MACE-MPA-0 (machine-learned potential) predicts that B2AsN (P-4m2) (remark: doubtful: it relaxed to a cell whose proportions differ from the given one's by over 8%) has a bulk elastic modulus of 246 GPa.
PET-OMAD-S (machine-learned potential) predicts that Cu4P3Te4 (P-1) has a bulk elastic modulus of 40 GPa.
PBEsol predicts that ZnAu2PdY4 (R-3m) has a bulk elastic modulus of 90 GPa.
PET-OMat-S (machine-learned potential) gives Li3CrH6 (C2/m) a bulk elastic modulus of 43 GPa.